GW (G₀W₀@r2SCAN) gives Sr2CoTaO6 [Fm-3m] a calculated band gap of 2.89 eV.
DFT (PBEsol) gives UAu2In [Fm-3m] a current weighted mean free path at 300 K of 2.7 nm and a size of the currents spin polarisation of 0.0 %.
r2SCAN with HSE06 band edges predicts that a vacant W site in La6WO12 [R-3] (growth conditions giving the lowest defect formation energy) has a formation energy with Fermi level at valence band top (charge +4) of 2.93 eV, a formation energy with Fermi level at valence band top (charge +3) of 3.04 eV, a formation energy with Fermi level at valence band top (charge +2) of 4.04 eV, a formation energy with Fermi level at valence band top (charge +1) of 5.80 eV, a formation energy with Fermi level at valence band top (charge 0) of 7.14 eV and a formation energy with Fermi level at valence band top (charge -1) of 8.66 eV.
DFT (r2SCAN) predicts that the 189Os Mössbauer spectrum of EuOsRhB2 [F222] has a quadrupole coupling (Os) of 24.43 mm/s, a field gradient Vzz (Os) of 34.3 ×10²¹ V/m² and a field gradient's asymmetry (Os) of 0.15.
r2SCAN + SOC gives KGdPdO3 [C2/m] a magnetic anisotropy constant of 0.30 MJ/m³ and a magnetic anisotropy energy of 0.17 meV per magnetic atom.
hybrid DFT (HSE06) gives Ba3LuPd2O9 [P6_3/mmc] a sizes of the largest moments within atomic spheres (O) of 0.16 μB and a sizes of the largest moments within atomic spheres (Pd) of 0.13 μB.
r2SCAN+rVV10 gives the 193Ir Mössbauer spectrum of Rb2TlIrCl6 [Pmmn] a quadrupole splitting (Ir) of 0.06 mm/s, a field gradient Vzz (Ir) of 0.40 ×10²¹ V/m² and a field gradient's asymmetry (Ir) of 0.05.
DFT (r2SCAN) predicts that Na2HgGaF8 [Cmmm] has a field gradient Vzz (Hg) of -5.47 ×10²¹ V/m² and a field gradient's asymmetry (Hg) of 0.45.